Calculated properties

- HgCd2Se2S (Cmc21): HSE06 hybrid DFT N$_{v}$*K* for holes (HSE06) 1.0, smallest eigenvalue of the HSE06 hole effective mass tensor 0.73 m0, largest eigenvalue of the HSE06 hole effective mass tensor 1.00 m0, smallest HSE06 direct gap between the top two valence bands near the band edge 0.03 eV, assured N$_{v}$*K* for holes (HSE06) 1.0, assured valence-band density of states effective mass at the HSE06 level 0.89 m0
- Pd$_{5}$SiZr (001) surface (P4/mmm), slab: large: BEEF-vdW, on RPBE's structures ΔE$_{ads}$ of H* (DFT, BEEF-vdW) -0.31 eV, ΔE$_{ads}$ of S* (DFT, BEEF-vdW) -1.16 eV, hydrogen adsorption energy minus sulfur adsorption energy with the BEEF-vdW functional 0.85 eV